Calculated properties

compound & symmetry & case & functional & remark & result \\
\hline
gaseous Cr(CO)4(OH2) & - & name: aquatetracarbonylchromium & ωB97M-V//ωB97X-D3(BJ) & - & ΔE for anion relaxation from the neutral equilibrium structure -0.37 eV \\
InAs & F-43m & uniaxial tension along [111] superimposed on a constant hydrostatic tensile stress of 2 GPa, other stress components relaxed, stress and strain relative to the hydrostatic state & DFT-r2SCAN & - & ε$_{trans}$ (⊥ load, ⊥ [1-10]) at ε$_{axial}$ = +14.1% -1.4 %; ε$_{trans}$ (⊥ load, ⊥ [1-10]) at ε$_{axial}$ = +15% -1.4 %; ε$_{trans}$ (⊥ load, ⊥ [1-10]) at ε$_{axial}$ = +16.2% -1.3 %; ε$_{trans}$ (⊥ load, ⊥ [1-10]) at ε$_{axial}$ = +17.5% -1.3 % \\
IrO$_2$ & P4$_2$/mnm & substitutional Re impurity at the Ir site & DFT-r2SCAN & - & Re Bader charge 2.61 e; Re magnetic moment 1.08 μB; defect relaxation volume 1.4 Å3; minimum Re-O distance 1.93 angstrom \\
Ru(0001) surface with a (2×2) overlayer of O in hcp hollows at 0.25 ML coverage & - & band of the Hf-N stretch of N bonded to two C and Hf (mixed with the torsion of CH3 bonded to N; the lower in wavenumber of 2 such; one mode per cell) at the reacting site after the step Hf(NMe2)4 → Hf(NMe2)3* + NMe2*, A$_{cell}$ = 1.0 nm² & r2SCAN+rVV10 & not checked against measurements; the product may have lower forms & infrared intensity I$_⊥$ (per cell, field perpendicular to the surface plane) 1.3 km/mol \\
step TiBr$_4$* + SiI$_3$* → TiBr$_3$* + SiBrI$_3$* on the Si/Ti-terminated (131) facet of C54-TiSi$_2$ (axes a < b < c) & - & - & rev-vdW-DF2 & this method missed its lab check; a reactant or product has no intact minimum; further bonds break past the saddle & activation energy relative to the separately adsorbed reactants 1.01 eV \\
monoclinic ZrO$_2$ & - & substitutional Si impurity at the Zr site complexed with a substitutional F impurity at the O site, charge 0, spin 1/2, on the O site with 4 Zr at a mean 2.21 Å, about C1 symmetry, nucleus: Zr with 7 O at 2.05 to 2.28 Å, 3.43 Å from the atom with the most spin & PBEsol on HSE06 geometries & this charge is never the stable one & C$_Q$(⁹¹Zr) -18.0 MHz; Voronoi atomic spin population ρ 0.014 electrons \\
beta-Ga$_2$O$_3$ & C2/m & missing O atom complexed with a substitutional Be impurity at the Ga site, Ga site with 4 O neighbours at a mean 1.84 Å and O site with 3 Ga neighbours at a mean 1.91 Å, magnetic moment 1 μ_B at q = 0 and 0 μ_B at q = -1, metastable configuration at q = -1 & HSE06 + one-dimensional multiphonon theory & one charge is never the lowest (negative U); such values missed their lab check badly, and real capture can be far faster & σ$_n$(T = 300 K) for direct multiphonon capture of an electron at a defect of charge 0 2.1e-16 cm²; σ$_n$(T = 150 K) for direct multiphonon capture of an electron at a defect of charge 0 1.2e-18 cm²; σ$_n$(T = 450 K) for direct multiphonon capture of an electron at a defect of charge 0 1.6e-15 cm²; nonradiative electron capture coefficient at 300 K, direct multiphonon emission, for a center initially in charge state 0 4.8e-09 cm³/s; activation energy of the electron capture cross-section near 300 K, charge state 0 0.15 eV \\
Al(CH$_3$)$_2$Cl on the (001) face of Al/Cu-terminated η2-CuAl in the b < c < a setting & - & - & detailed balance with unit sticking on rev-vdW-DF2 & this method missed its lab check on binding energies & log10 of the thermal desorption rate constant k$_{des}$ in s⁻¹ at 200 °C 1.6; log10 of the thermal desorption rate constant k$_{des}$ in s⁻¹ at 300 °C 4.4; log10 of the thermal desorption rate constant k$_{des}$ in s⁻¹ at 400 °C 6.4 \\
bare Pd(111) & - & W atom (in Cl4W; bonded to 4 Cl, and to 4 Pd of the surface) of the adsorbed product of the step WCl5 → WCl4* + Cl*, coverage 0.95 per nm² & r2SCAN ΔSCF on r2SCAN+rVV10 geometries & not checked against measurements; the product may have lower forms; less sure for a transition metal in a compound & XPS chemical shift of W 4f7/2 vs. W bonded to 6 F in WF$_6$(g) (adsorbate-free surface work function added) -7.89 eV; W 4f7/2 binding-energy shift excluding final-state relaxation, with the pre-adsorption surface work function added (reference: W bonded to 6 F in gas-phase WF$_6$) -3.32 eV; final-state (FS) term of the W 4f7/2 CLS (ref. W bound to 6 F in WF$_6$ gas, adsorbate-free surface WF added) -4.57 eV \\
SiH$_4$* dissociation into SiH$_3$* and H* on Si-terminated Mo$_3$Si(110) with 8.9 preadsorbed Cl atoms per nm² & - & lateral cell area: 1.35 nm² & RPBE//rev-vdW-DF2 & not checked against measurements; the layer rearranges into a higher form than its reference, and a lower one may exist & reaction energy with each species adsorbed separately 1.43 eV \\
3C-GaP & - & substitutional Tc impurity at the Ga site, charge -1, spin 1/2, about C3v symmetry, nucleus: Ga with 4 P at 2.34 to 2.37 Å, 3.93 Å from the atom with the most spin, mean of 3 alike & DFT-HSE06 & the isotropic part lacks core polarization & smallest-magnitude principal value of the ⁶⁹Ga hyperfine tensor 234 MHz; ⁶⁹Ga A-tensor eigenvalue of intermediate magnitude 237 MHz; largest-magnitude principal value of the ⁶⁹Ga hyperfine tensor 257 MHz \\
MoO$_2$Br$_2$* dissociation to MoO$_2$Br* + Br* on B/Mo(321) with 16.2 B atoms/nm² & - & lateral cell area: 1.11 nm² & r2SCAN+rVV10//rev-vdW-DF2 & the same calculation in rev-vdW-DF2 missed its lab check on clean surfaces' barriers; the search may have missed a lower arrangement of the layer; the clean surface's value is doubtful & transition-state destabilization relative to the clean surface, both energies referenced to the gas (positive = less stable) 3.72 eV \\
Mg at the Σ9 (114)[1-10] symmetric tilt grain boundary in fcc Cu & - & one solute atom per 1.08 nm² & DFT-PBEsol & only its sign in r2SCAN was checked against measurements & Rice-Wang change in work of separation per solute atom, solute at its most stable site on either fracture surface (negative if embrittling) -0.32 eV \\
perovskite BaTiO$_3$/CaTiO$_3$ (111) superlattice & - & m = 3, n = 1 alternating cation planes, zero-stress cell, space group P1, pseudocubic axes ordered a ≤ b ≤ c, one domain, 0 K, fixed strain & r2SCAN+rVV10 with PBEsol's Born charges and ε∞ & this method missed its lab check; the cell is polar, so this may be a frozen ferroelectric's response & out-of-plane dielectric constant between fields of ±1 MV/cm 164; out-of-plane induced polarization at a field of 1 MV/cm, stiffer sense 9.90 μC cm⁻²; energy density stored at 1 MV/cm normal to the layers, in the stiffer sense 4.07 J/cm³; induced polarisation at 1 MV/cm normal to the layers, in the softer sense 19.04 μC cm⁻²; stored energy density at 1 MV/cm, cross-plane, in the softer sense 9.43 J/cm³ \\
amorphous In2O3 & - & O atom (bonded to 4 In; 2.91 Å from the defect) at interstitial H (charge -1; as H on metal; nearest metals In at 1.9 Å, In at 2.7 Å, In at 2.9 Å, In at 3.1 Å and In at 3.2 Å) & HSE06 on r2SCAN geometries & such values missed their lab check; a learned potential made the glass; usually not the lowest form at this charge & ¹⁷O quadrupolar coupling constant C_Q 2.44 MHz \\
monoclinic As$_2$Se$_3$ & P2$_1$/c & substitutional K impurity at the As site, 4e Wyckoff site, 3 Se neighbours, mean distance 2.42 Å & DFT-HSE06 & - & nearest-neighbour K–Se distance, charge state 0 3.15 angstrom; potassium displacement from the lattice site in the 0 charge state 1.07 angstrom; nearest-neighbour K–Se distance, charge state -2 3.10 angstrom; potassium displacement from the lattice site in the -2 charge state 0.82 angstrom \\
hexagonal wurtzite ZnO with 8.33% anion-site S doping & - & relaxed lattice, Zn$_{48}$O$_{44}$S$_4$ simulation cell & DFT-r2SCAN & the same calculation in r2SCAN+rVV10 missed its lab check & ε$_∞$ perpendicular to c 4.46; high-frequency dielectric constant parallel to the c axis 4.60 \\
hydrogen-passivated Si(100)-2×1 surface with one H bonded to each dimer Si atom & - & reaction Si-H* + La(iPrCp)3 → Si-La(iPrCp)2* + iPrCpH (ligand exchange on a hydrogen-ended surface), lateral cell size 1.18 nm² & RPBE//r2SCAN+rVV10 & not checked against measurements; crowded by its periodic images & ΔE‡ relative to the adsorbed reactants 1.82 eV; ΔE$_{TS}$ (vs. separated reactants) 2.28 eV; E$_a$,rev (from adsorbed products) 0.22 eV \\
Sr and Ge co-doped wurtzite GaN (16.7% and 16.7% of cation sites, respectively) & - & stress-free, single Ga$_{32}$Sr$_8$Ge$_8$N$_{48}$ special quasirandom structure, collective polarization reversal through the hexagonal-BN-like intermediate & r2SCAN+rVV10 & - & mean anion–cation relative displacement 1.289 angstrom; path-averaged Z* per anion -2.99 e \\
freestanding (100) film of cubic-phase CeO$_2$ (fluorite, space group Fm-3m) with a thickness of 6 cation layers & - & biaxially strained by +2%, no adsorbates & r2SCAN+rVV10 & not checked against measurements & surface energy γ (mean of both faces, relative to the equally strained crystal) 1.88 J/m^2; energy relative to the bulk cubic (fluorite, Fm-3m) phase without strain 640.1 meV per cation; energy of the equally strained crystal that it was cut from relative to the bulk cubic (fluorite, Fm-3m) phase without strain 39.7 meV per cation; absolute vacuum-level difference between the two surfaces 0.00 eV \\
metathesis reaction TaBr$_5$ + TiCl$_4$ → TaBr$_4$Cl + TiBrCl$_3$ in the gas phase & - & - & PBE0-D3(BJ) on a saddle from the learned potential OrbMol-v2 & not checked against measurements; DFT didn't confirm this saddle & electronic energy of the transition state for step 1 of 2 on the singlet pathway relative to the separated reactants -20.8 kJ mol⁻¹ \\
O vacancy near the interface between amorphous Al$_2$O$_3$ and monolayer MoS$_2$, Al$_2$O$_3$ on top & - & 2.1 Å from interface 1 in a-Al$_2$O$_3$, coordinated by 3 Al & r2SCAN+rVV10 & one site in one model; shallow levels aren't counted; a nearby site is lower; a lower state of another sort isn't counted; includes a wider rearrangement of the stack; a lower structure may be missing & ground-state charge for an electron chemical potential at the VBM of monolayer MoS$_2$ 2 e; energetically most favourable defect charge with the Fermi level at the CB edge of a single MoS$_2$ layer 0.00 e \\
wurtzite GaN & P63mc & K on Ga's site, charge 0, spin 1, about Cs symmetry, nucleus: K with 5 N at 2.35 to 3.05 Å, part of the defect, 2.35 Å from the atom with the most spin & PBEsol on HSE06 geometries & the sign means little, as η is near 1 & ³⁹K nuclear quadrupole coupling constant (NQCC), eQV_zz/h 2.54 MHz \\
Ta(110) (clean surface) & - & Cl atom (bonded to 3 Ta of the surface; one of 2 alike) of reacted SiHCl3 (split into ClSi (on Ta), H (on Ta) and 2 × Cl (on Ta)), surface coverage 0.81 nm⁻² & r2SCAN ΔSCF on r2SCAN+rVV10 geometries & not checked against measurements; other products may be lower & Cl 2p3/2 BE shift (after adding the work function of the surface without adsorbates, reference: Cl attached to Si in SiHCl$_3$ vapor) -2.08 eV; Cl 2p3/2 BE shift, initial-state part (adsorbate-free surface WF added, reference: Cl bonded to Si in gas-phase SiHCl$_3$) 1.13 eV; electronic relaxation part of the work-function-corrected chlorine 2p3/2 XPS shift vs. Cl attached to Si in SiHCl$_3$ vapour (Φ of the adsorbate-free surface added) -3.21 eV \\